crystal & space group & system & theory & remark & result & experiment \\
\hline
BeY3CrS7 & P6_3, #173 & Br substituting for S (Br_S) (site 2 of 3), 1 out of 14 & r2SCAN+rVV10 & not the ground state & M_tot per cell 7 μB; largest atomic spin magnetic moment 3.319 μB & - \\
SiGeS2 & Cm & - & HSE06+D3(BJ) & - & energy of mixing ΔE_mix (reference states: SiS and GeS, both in space group Cmc21) 10.30 meV per atom & - \\
FeCo3Pt4 & I4/mmm, #139 & Ir substituting for Co (Ir_Co) (next to 4 Co and 8 Pt), 1 out of 12 & r2SCAN meta-GGA & doubtful & M_tot per cell 41.86 μB & - \\
Ti2V2GaS8 & Imm2, #44 & Sn substituting for Ti (Sn_Ti), 1 out of 4 & r2SCAN meta-GGA & - & electronic DOS in a window of about ±0.4 eV centered on the Fermi energy 0.250 states/eV per atom; spin polarisation near the Fermi level 38.45 %; M_tot per cell 9.185 μB; largest atomic spin magnetic moment 1.821 μB & - \\
Ag2Cu & P-3m1, #164 & Cd substituting for Ag (Cd_Ag) (site 1 of 3), 1 out of 24 & DFT (PBEsol) & - & substitution energy E_sub -0.24 eV & - \\
Mg9LaRh3 & P-1, #2 & neutral vacant Mg site (Vac_Mg) (next to 1 La, 6 Mg and 3 Rh), 26-atom supercell, referenced to the pure elements & r2SCAN meta-GGA & - & defect formation energy 0.85 eV & - \\
In3AlN4 & Amm2 & neutral N vacancy (next to 2 Al and 2 In), 32-atom cell, from the pure elements & r2SCAN meta-GGA & - & defect formation energy 2.76 eV & - \\
Co3Ni2 & R-3m, #166 & - & N12 & - & magnetic moment 1.18 μB/atom & Co0.6Ni0.4 (alloy, Fm-3m): saturation moment per atom 1.33 μB \\
NaBGeO4 & I-4, #82 & (100) facet, d_slab = 9.6 Å & r2SCAN meta-GGA & - & electron affinity χ 3.97 eV & - \\
ordered W0.25Mo0.75S0.75Se1.25 & P1, #1 & neutral vacant Se site (Vac_Se) (site 1 of 5), 24-atom supercell, referenced to the pure elements & r2SCAN+D3(BJ) & - & defect formation energy 3.16 eV & - \\
RhAl3 & P6_3/mmc, #194 & - & BLYP & - & electronic DOS in a window of about ±0.2 eV centered on the Fermi energy 0.206 states/eV per atom & - \\
Pd2Au6Al & C2/m, #12 & (110) facet, d_slab = 8.7 Å & HSE06 hybrid DFT & - & calculated energy gap 0.00 eV & - \\
In2BiS4 & Imma, #74 & - & DFT-LDA & doubtful: it includes the strain energy of another functional's geometry & formation energy per atom -0.56 eV per atom & - \\
CaMgAl & C2/m, #12 & neutral vacant Al site (Vac_Al), 36-atom supercell, referenced to the pure elements & r2SCAN+D4 & doubtful: it includes the strain energy of another functional's geometry & defect formation energy 1.19 eV & - \\
PdTl2 & I4/mcm, #140 & (101) facet, d_slab = 8.7 Å & r2SCAN meta-GGA & - & electronic DOS in a window of about ±0.2 eV centered on the Fermi energy 0.514 states/eV per atom & - \\
Mg3Pd & P63cm & neutral Mg-on-Pd antisite, 24-atom cell & r2SCAN meta-GGA & - & average outward relaxation of the first-neighbor shell around the defect 0.074 Å; max. displacement of host atoms 0.155 Å & - \\